[r2SCAN+U] Cu3 Fe1 Ga1 O9 Rh3 [P3m1]: computed least direct gap = 0.97 eV
[r2SCAN+rVV10] BaIn2BiSb [P-3m1], (10-11) surface: surface energy = 0.6 J/m²
[r2SCAN+U] NiIn2GeO6 [Pc]: formation energy = -1.8 eV per atom
[r2SCAN+rVV10] Cu2 N4 Si1 Sn3 [P21] (remark: the magnetic order is undecided): net magnetic moment = 0.0 μB per atom
[r2SCAN+U] barium nickel oxide Ba3Ni2O5 [C2]: volume = 17 Å³ per atom
[r2SCAN+rVV10] MgCo2P2 [I4/mmm]: volume = 13 Å³ per atom
[r2SCAN] BaV2Sb2 [C2/m]: volume = 27 Å³ per atom
[r2SCAN] nickel molybdenum nitride Ni3Mo2N4 [C2/m]: formation energy = 0.0 eV per atom
[r2SCAN] ScAg2Sn [P3m1]: volume = 20 Å³ per atom
[r2SCAN+U] VO [P2/c]: shear modulus = 107 GPa, Young's modulus = 267 GPa
[r2SCAN+rVV10] potassium thallium bromide KTlBr4 [Pnma], (211) surface plane: surface energy = 0.1 J/m²
[r2SCAN] hafnium germanide HfGe3 [Imma]: net magnetic moment = 0.0 μB per atom
[PBEsol] molybdenum manganese silicide Mo2Mn3Si [P63/mmc]: density = 8.68 g/cm³, energy above competing phases = 4 meV/atom, states at Fermi level = 1.09 per eV per atom
[r2SCAN] aluminum titanium nitride AlTiN [P3m1]: net magnetic moment = 0.0 μB per atom
[r2SCAN] zirconium osmium iridium antimonide Zr2OsIrSb [P3m1]: density = 11.46 g/cm³, cohesive energy = 6.48 eV/atom
[r2SCAN] (010)-oriented Al1 N1 O2 Si1 surface [Cc]: surface energy = 1.5 J/m²
[PBEsol] Zr4VFe6Al [P-3m1]: net magnetic moment = 0.0 μB per atom
[r2SCAN] chromium boride Cr5B4 [Pnma] (remark: the magnetic order is undecided): net magnetic moment = 0.0 μB per atom
[r2SCAN+rVV10] Ta2VBi intermetallic [R-3m]: volume = 21 Å³ per atom
[r2SCAN] MgTa2Mn intermetallic [P4/mmm]: net magnetic moment = 0.9 μB per atom
[r2SCAN] Nb6Mn6ZnGaSi4 [Pmm2], (010) surface: surface energy = 2.2 J/m²
[r2SCAN+rVV10] bismuth indium telluride Bi2InTe3 [I4/mmm]: density = 7.85 g/cm³, energy above competing phases = 185 meV/atom, cohesive energy = 2.66 eV/atom, states at Fermi level = 0.40 per eV per atom
[r2SCAN+U] Fe1 Ga1 Mo2 Ni2 O8 [Pmma]: bulk modulus = 194 GPa
[r2SCAN] cobalt vanadium tungsten nitride CoVWN4 [P3m1]: volume = 9 Å³ per atom